Computed values

Crystal	Symmetry	Case	Theory	Surface energy [J/m²]
In2GaP3	P3m1	(11-20) surface, 6.1 Å film	MACE-MPA-0 (machine-learned potential)	0.57